Simulation summary

Calculations on a neutral vacant manganese site in NaBeMnF5 in P-1 with r²SCAN+U yield a change of the net moment by a vacancy of 3 μB.
Calculations on a neutral vacant tellurium site in Zn3Al2Te6 in R3 with r²SCAN+rVV10 yield a change of the net moment by a vacancy of 0.00 μB.
With r²SCAN+rVV10, we obtain for a neutral vacant tellurium site in Ba4Ge2Te5Se3 in P1 a change of the net moment by a vacancy of 0.00 μB.
Calculations on a neutral vacant mercury site in Hg4CdGa2Te8 in I-4m2 with r²SCAN+rVV10 yield a change of the net moment by a vacancy of 0.00 μB.
Calculations on a neutral vacant palladium site in Zr6Pd7Al16 in Fm-3m with r2SCAN yield a change of the net moment by a vacancy of 0.00 μB.
With r²SCAN+U, we obtain for a neutral vacant oxygen site in FeAlTiO5 in C2/m a change of the net moment by a vacancy of 0.00 μB.
Calculations on a neutral vacant iodine site in Ag3InI6 in C2 with r²SCAN+rVV10 yield a change of the net moment by a vacancy of 1 μB.
With r2SCAN, we obtain for a neutral vacant sulfur site in Rb3GeS3 in C2/m a change of the net moment by a vacancy of 0.00 μB.
With r2SCAN, we obtain for a neutral vacant oxygen site in Ba2MnB6O12 in R-3 a change of the net moment by a vacancy of 0.00 μB.
Calculations on a neutral vacant tantalum site in Li3TaO4 in P2/c with r2SCAN yield a change of the net moment by a vacancy of 1 μB.
With r2SCAN, we obtain for a neutral vacant nitrogen site in Zr4N3 in C2/m a change of the net moment by a vacancy of 0.00 μB.
Calculations on a neutral O vacancy in K2Si4O9 in P-1 with r2SCAN yield a change of the net moment by a vacancy of 0.00 μB.
With r2SCAN, we obtain for a neutral vacant oxygen site in Mg5Al7O16 in P2/m a change of the net moment by a vacancy of -1.94 μB.
Calculations on a neutral vacant indium site in BiInSeS2 in P21/m with r2SCAN yield a change of the net moment by a vacancy of 1 μB.
Calculations on a neutral vacant selenium site in Rb2PdSe2 in Immm with r2SCAN yield a change of the net moment by a vacancy of 0.00 μB.
With r2SCAN, we obtain for a neutral vacant oxygen site in double perovskite LiLa2RuO6 a change of the net moment by a vacancy of 1.58 μB.